Calculated properties

Q: What does DFT-r2SCAN give for Sc$_4$PdPt$_2$Zn (space group R-3m)?
A: The resistivity at 300 K with current parallel to a is 26 μΩ-cm and the electrical resistivity along the c axis at 300 K is 31 μΩ-cm.

Task: estimate the DFT-PBEsol result for GdNiAl (space group P-62m).
Answer: resistivity at 300 K with current parallel to a 78 μΩ-cm and electrical resistivity along the c axis at 300 K 28 μΩ-cm

Task: estimate the DFT-r2SCAN result for YAg$_2$Si$_2$ (space group I4/mmm).
Answer: resistivity at 300 K with current parallel to a 12 μΩ-cm and electrical resistivity along the c axis at 300 K 12 μΩ-cm

Task: estimate the PBEsol with spin–orbit coupling result for hafnium metal (space group P6$_3$/mmc).
Answer: resistivity at 300 K with current parallel to a 43 μΩ-cm and electrical resistivity along the c axis at 300 K 73 μΩ-cm
As measured, Hf (hexagonal, P63/mmc) has a resistivity of 32 μΩ cm (single crystal, in the basal plane, 273 K) and a resistivity of 32.7 μΩ cm (single crystal, along c, 273 K).

Q: What does DFT-r2SCAN give for YScPt$_2$Ga$_2$ (space group P-3m1)?
A: The resistivity at 300 K with current parallel to a is 31 μΩ-cm and the electrical resistivity along the c axis at 300 K is 28 μΩ-cm.

Task: estimate the DFT-r2SCAN result for InTi$_4$N$_3$ (space group P6$_3$/mmc).
Answer: resistivity at 300 K with current parallel to a 72 μΩ-cm and electrical resistivity along the c axis at 300 K 60 μΩ-cm

Task: estimate the DFT-PBEsol result for Fe$_3$Co (space group P4/mmm).
Answer: resistivity at 300 K with current parallel to a 5.7 μΩ-cm and electrical resistivity along the c axis at 300 K 4.8 μΩ-cm

Q: What does DFT-r2SCAN give for Y$_2$Ga$_2$Te (space group R-3m)?
A: The resistivity at 300 K with current parallel to a is 26 μΩ-cm and the electrical resistivity along the c axis at 300 K is 32 μΩ-cm.

Task: estimate the DFT-r2SCAN result for HoNi4As2 (space group P42/mnm).
Answer: resistivity at 300 K with current parallel to a 56 μΩ-cm and electrical resistivity along the c axis at 300 K 24 μΩ-cm

Task: estimate the DFT-r2SCAN result for SrGaGe (space group P6$_3$/mmc).
Answer: resistivity at 300 K with current parallel to a 140 μΩ-cm and electrical resistivity along the c axis at 300 K 73 μΩ-cm

Q: What does DFT-r2SCAN give for LaPdSn (space group P-62m)?
A: The resistivity at 300 K with current parallel to a is 62 μΩ-cm and the electrical resistivity along the c axis at 300 K is 32 μΩ-cm.

Q: What does DFT-r2SCAN give for Zr$_8$N$_5$ (space group P-4m2)?
A: The resistivity at 300 K with current parallel to a is 72 μΩ-cm and the electrical resistivity along the c axis at 300 K is 38 μΩ-cm.